Calculated properties

* SiC3O8 (space group C2): MACE-MPA-0 (machine-learned potential) bulk modulus 79 GPa
* stannic oxide (SnO2) (space group P3121), (0001) face, 6.3 Å slab: GGA-PBE (remark: doubtful: it includes the strain energy of another functional's geometry) surface energy 1.0 J/m2
* caesium dichloroiodide (CsICl2) (space group R-3m), point defect Se_I, 1-in-8 replacement: MS2 (remark: doubtful: it includes the strain energy of another functional's geometry) substitution energy 1.5 eV
* Zn2TeSe (space group P-4m2): HSE calculated band gap 1.9 eV; vs measured: ZnSe0.5Te0.5 (alloy, F-43m): band gap 2.3 eV
* chromium cadmium mercury germanide Cr12CdHgGe2 (space group Fm-3): LAK energy of mixing from Cr6CdGe and Cr6HgGe in the Pm-3 structure -0.743 meV/atom
* wurtzite ZnSe (space group P63mc), Al substituting for Zn, 1 in 18: GGA-PBEsol lattice constant a 4.004 Å, lattice constant c 6.548 Å, mean distance from the doped site to its 4 nearest neighbours 2.434 Å, change in volume per atom 1.385 %
* hafnium titanate (HfTiO4) (space group C2), (100) face, 4.8 Å slab: GGA-PBE ionization energy 7.9 eV
* indium aluminum oxide InAlO3 (space group R3c): GGA-PBE energy of formation -2.2 eV/atom
* TaSi4C5 (space group P3m1), point defect Si_Ta^{×}, 40 atoms per supercell: GGA-PBE density of states within about 0.4 eV of the Fermi level 0.140 states/eV per atom
* CsVAs2Te7 (space group C2): GGA-PBE net moment 0.2 μB/atom
* ZrSiO (space group P4/nmm), point defect Va_Zr^{×}, 24-atom simulation cell, with respect to the elemental phases: GGA-PBE (remark: doubtful: it includes the strain energy of another functional's geometry) defect formation energy 2.7 eV
* MnSeO4 (space group Cmcm): B3LYP (remark: not the ground state) calculated widest gap near the Fermi level 2.531 eV, calculated gap between filled and empty levels 2.531 eV, largest spin moment on one atom 4.132 μB; vs measured: ordered moment 4.76 μB (α, NiSO4 type, for Mn, 5 K, neutron diffraction)